Relaxed structures from a DFT study of As on Se's site in free-standing monolayer 1T-HfSe2

They can include metastable forms and reference structures, such as a clean host or a free molecule. Learned potentials proposed many of the starting structures, and made any amorphous part.

A slab (AsHf36Se71, charge +1), relaxed in rev-vdW-DF2:
108
Lattice="22.4991 0 0 -11.2495 19.4848 0 0 0 19" pbc="T T F"
Se 1.907 0.92 7.845
Se 3.747 4.327 7.781
Se -0.126 4.434 7.848
Se 5.665 1.071 7.856
Se 9.406 1.086 7.903
Se 7.486 4.327 7.897
Se 11.236 4.33 7.937
Se 18.611 4.407 7.921
Se -1.938 7.622 7.899
Se 1.885 7.616 7.853
Se 5.615 7.566 7.896
Se 9.366 7.572 7.929
Se 16.815 7.609 7.927
Se -3.776 10.839 7.903
Se 0.008 10.85 7.877
Se 7.494 10.814 7.936
Se 14.971 10.809 7.927
Se 3.769 10.85 7.899
Se -5.627 14.043 7.905
Se 13.123 14.006 7.929
Se -1.855 14.084 7.885
Se 1.906 14.093 7.906
Se 5.662 14.112 7.949
Se -7.491 17.242 7.902
Se 11.248 17.16 7.92
Se -3.725 17.314 7.88
Se 0.033 17.336 7.908
Se 13.176 1.094 7.951
Se 14.974 4.341 7.979
Se 13.103 7.575 7.954
Se 11.237 10.808 7.954
Se 9.373 14.045 7.978
Se 3.802 17.35 7.964
Se 16.996 1.075 8.067
Se 7.554 17.429 8.066
Se 20.883 1.233 8.488
Hf 1.858 3.238 9.243
Hf 5.607 3.231 9.437
Hf 3.728 6.489 9.436
Hf 0.008 6.567 9.399
Hf -1.856 9.799 9.446
Hf -5.567 16.225 9.45
Hf -7.432 19.455 9.401
Hf 11.252 0.006 9.494
Hf 15.001 0.023 9.548
Hf 9.375 3.247 9.492
Hf 13.119 3.255 9.533
Hf 7.464 6.474 9.481
Hf 11.212 6.488 9.519
Hf 18.651 6.657 9.513
Hf 5.625 9.744 9.489
Hf 9.349 9.713 9.518
Hf 13.096 9.727 9.542
Hf 1.883 9.763 9.458
Hf 16.846 9.786 9.507
Hf 15.023 12.944 9.509
Hf -3.724 13.005 9.459
Hf 0.022 13.019 9.463
Hf 3.757 12.988 9.492
Hf 7.505 12.984 9.532
Hf 13.214 16.071 9.515
Hf -1.838 16.241 9.465
Hf 5.646 16.227 9.548
Hf 1.908 16.256 9.492
Hf -3.727 19.481 9.463
Hf 16.845 3.275 9.607
Hf -2.063 3.641 9.566
Hf 14.941 6.502 9.553
Hf 11.226 12.937 9.554
Hf 9.386 16.202 9.606
Hf -11 19.128 9.561
Hf 7.477 19.472 9.797
As -0.277 2.004 10.611
Se 3.637 2.171 10.945
Se 1.823 5.312 10.943
Se 7.444 2.156 11.032
Se 5.574 5.384 11.023
Se 3.714 8.616 11.029
Se 0.006 8.698 11.023
Se -1.857 11.929 11.041
Se 1.88 11.919 11.049
Se -3.721 15.157 11.043
Se -5.589 18.389 11.027
Se 11.211 2.159 11.081
Se 14.949 2.17 11.138
Se 9.336 5.397 11.075
Se 13.092 5.416 11.115
Se 16.858 5.488 11.117
Se -1.858 5.616 11.143
Se 7.466 8.635 11.074
Se 11.221 8.644 11.104
Se -3.745 8.736 11.086
Se 14.993 8.685 11.101
Se -5.593 11.925 11.084
Se 5.6 11.877 11.079
Se 9.361 11.878 11.115
Se 13.143 11.889 11.102
Se -7.433 15.121 11.089
Se 7.48 15.108 11.137
Se 11.306 15.103 11.118
Se 0.011 15.16 11.052
Se 3.752 15.159 11.086
Se -9.192 18.316 11.143
Se -1.861 18.4 11.053
Se 1.881 18.4 11.087
Se 18.694 2.297 11.193
Se 9.461 18.288 11.192
Se 5.598 18.386 11.219

A slab (AsHf36Se71, net moment 1 μB), relaxed in rev-vdW-DF2:
108
Lattice="22.4991 0 0 -11.2495 19.4848 0 0 0 19" pbc="T T F"
Se 1.882 1.079 7.925
Se 5.62 1.075 7.899
Se 9.372 1.075 7.889
Se 13.127 1.075 7.891
Se 16.878 1.076 7.901
Se 20.616 1.08 7.926
Se -0.002 4.339 7.93
Se 3.721 4.313 7.905
Se 7.494 4.324 7.881
Se 11.25 4.324 7.878
Se 15.006 4.325 7.885
Se 18.778 4.314 7.911
Se -1.867 7.576 7.907
Se 1.864 7.576 7.903
Se 5.616 7.574 7.881
Se 9.372 7.576 7.87
Se 13.129 7.575 7.872
Se 16.884 7.573 7.887
Se -3.742 10.825 7.894
Se -0.001 10.823 7.904
Se 3.74 10.825 7.891
Se 7.494 10.828 7.876
Se 11.25 10.828 7.87
Se 15.005 10.827 7.879
Se -5.619 14.077 7.89
Se -1.874 14.072 7.898
Se 1.873 14.072 7.898
Se 5.618 14.078 7.889
Se 9.373 14.081 7.879
Se 13.126 14.081 7.88
Se -7.495 17.328 7.899
Se -3.75 17.32 7.899
Se 0 17.318 7.897
Se 3.75 17.321 7.9
Se 7.494 17.328 7.898
Se 11.249 17.355 7.903
Hf 7.492 6.49 9.444
Hf 11.249 6.492 9.442
Hf 15.006 6.489 9.45
Hf 9.372 9.744 9.44
Hf 13.126 9.744 9.443
Hf 11.249 12.999 9.444
Hf 3.735 0.009 9.49
Hf 7.493 0.006 9.477
Hf 11.25 0.004 9.47
Hf 15.007 0.006 9.479
Hf 18.765 0.01 9.491
Hf 5.591 3.248 9.456
Hf 9.365 3.246 9.453
Hf 13.134 3.246 9.455
Hf 16.908 3.247 9.462
Hf -3.735 6.465 9.465
Hf 0 6.479 9.496
Hf 3.733 6.464 9.458
Hf -5.619 9.734 9.458
Hf -1.876 9.733 9.484
Hf 1.877 9.734 9.481
Hf 5.619 9.733 9.453
Hf -7.504 12.999 9.453
Hf -3.753 12.989 9.471
Hf 0 12.986 9.474
Hf 3.753 12.989 9.47
Hf 7.503 12.999 9.451
Hf -5.633 16.242 9.477
Hf -1.878 16.239 9.472
Hf 1.878 16.239 9.473
Hf 5.633 16.242 9.477
Hf -9.392 16.266 9.455
Hf 9.391 16.267 9.454
Hf 0 0.073 9.562
Hf -1.812 3.212 9.568
Hf 1.814 3.212 9.564
Se 7.505 2.173 11.035
Se 11.249 2.172 11.031
Se 14.993 2.172 11.038
Se 5.63 5.415 11.033
Se 9.375 5.417 11.022
Se 13.122 5.417 11.024
Se 16.869 5.414 11.039
Se -3.759 8.661 11.042
Se 3.76 8.66 11.037
Se 7.504 8.659 11.021
Se 11.249 8.661 11.016
Se 14.994 8.66 11.025
Se -5.631 11.906 11.033
Se -1.878 11.911 11.049
Se 1.878 11.91 11.048
Se 5.631 11.904 11.03
Se 9.378 11.905 11.02
Se 13.121 11.906 11.022
Se -7.505 15.148 11.035
Se 7.505 15.147 11.034
Se -3.749 15.152 11.046
Se 0 15.156 11.046
Se 3.749 15.151 11.046
Se 11.249 15.151 11.031
Se -1.872 18.404 11.046
Se 1.871 18.403 11.047
As 0.002 2.164 11.13
Se 3.781 2.158 11.075
Se 18.719 2.157 11.078
Se -1.882 5.439 11.082
Se 1.885 5.441 11.078
Se 0.001 8.671 11.06
Se -9.355 18.382 11.074
Se -5.615 18.397 11.054
Se 5.616 18.396 11.055
Se 9.355 18.38 11.073

A slab (AsHf36Se71, charge -1), relaxed in rev-vdW-DF2:
108
Lattice="22.4991 0 0 -11.2495 19.4848 0 0 0 19" pbc="T T F"
Se 1.878 1.08 7.938
Se 5.617 1.072 7.899
Se 9.371 1.072 7.883
Se 13.128 1.072 7.884
Se 16.882 1.072 7.9
Se 20.621 1.081 7.939
Se 0 4.333 7.938
Se 3.715 4.31 7.906
Se 7.492 4.322 7.872
Se 11.25 4.322 7.867
Se 15.008 4.321 7.873
Se 18.784 4.31 7.907
Se -1.862 7.576 7.898
Se 1.862 7.576 7.898
Se 5.614 7.575 7.872
Se 9.371 7.576 7.856
Se 13.129 7.575 7.856
Se 16.885 7.575 7.873
Se -3.74 10.827 7.883
Se 0 10.824 7.896
Se 3.74 10.828 7.883
Se 7.493 10.829 7.867
Se 11.25 10.83 7.857
Se 15.007 10.83 7.868
Se -5.618 14.08 7.884
Se -1.873 14.074 7.892
Se 1.874 14.074 7.892
Se 5.618 14.081 7.884
Se 9.371 14.083 7.874
Se 13.128 14.083 7.874
Se -7.494 17.331 7.9
Se -3.751 17.32 7.897
Se 0 17.318 7.893
Se 3.751 17.32 7.898
Se 7.495 17.332 7.9
Se 11.25 17.358 7.907
Hf 5.586 3.248 9.449
Hf 9.362 3.246 9.443
Hf 13.134 3.246 9.444
Hf -3.732 6.462 9.449
Hf 3.735 6.463 9.449
Hf 7.492 6.49 9.43
Hf 11.25 6.491 9.425
Hf 15.008 6.491 9.431
Hf -5.618 9.734 9.444
Hf 5.619 9.735 9.444
Hf 9.371 9.745 9.426
Hf 13.128 9.746 9.426
Hf -7.504 13.002 9.445
Hf 7.505 13.002 9.444
Hf 11.249 13.001 9.432
Hf 3.733 0.01 9.494
Hf 7.492 0.006 9.474
Hf 11.25 0.004 9.463
Hf 15.008 0.006 9.475
Hf 18.767 0.011 9.496
Hf 16.91 3.25 9.45
Hf 0.001 6.477 9.493
Hf -1.877 9.732 9.473
Hf 1.877 9.732 9.473
Hf -3.754 12.988 9.464
Hf 0 12.986 9.467
Hf 3.754 12.988 9.464
Hf -5.636 16.242 9.475
Hf -1.879 16.239 9.467
Hf 1.878 16.239 9.468
Hf 5.635 16.242 9.475
Hf 9.395 16.272 9.451
Hf 13.102 16.271 9.451
Hf 0.001 0.081 9.584
Hf -1.809 3.21 9.584
Hf 1.807 3.211 9.583
Se 7.508 2.175 11.027
Se 11.25 2.174 11.021
Se 14.992 2.176 11.028
Se 5.632 5.417 11.024
Se 9.376 5.419 11.007
Se 13.123 5.42 11.008
Se 16.867 5.417 11.025
Se -3.762 8.662 11.027
Se 3.762 8.661 11.026
Se 7.507 8.658 11.008
Se 11.25 8.66 10.998
Se 14.993 8.658 11.008
Se -5.632 11.903 11.021
Se -1.878 11.911 11.039
Se 1.878 11.911 11.039
Se 5.632 11.903 11.021
Se 9.38 11.902 11.009
Se 13.119 11.902 11.009
Se -7.504 15.143 11.028
Se 7.505 15.143 11.029
Se 11.25 15.147 11.026
Se -3.748 15.15 11.04
Se 0 15.155 11.039
Se 3.749 15.15 11.04
Se -1.871 18.404 11.04
Se 1.87 18.404 11.04
As 0.001 2.165 11.144
Se 3.789 2.159 11.077
Se 18.711 2.159 11.078
Se -1.888 5.45 11.077
Se 1.889 5.449 11.077
Se 0 8.675 11.051
Se -9.349 18.373 11.078
Se -5.612 18.395 11.052
Se 5.612 18.395 11.053
Se 9.35 18.372 11.078
